First-principles data

| compound | symmetry | method | result |
|---|---|---|---|
| orthorhombic NaLiTa₂O₆ | Pmm2, orthorhombic | SevenNet-0 (machine-learned potential) | bulk elastic modulus 154 GPa |
| YScTa2O8 | P2 | PBEsol | cell parameter a 4.956 Å; lattice parameter b 5.646 Å; lattice parameter c 5.174 Å; mass per unit volume 7.167 g/cm³; mean NN distance 1.965 Å; conventional unit-cell parameter β 93.41 deg |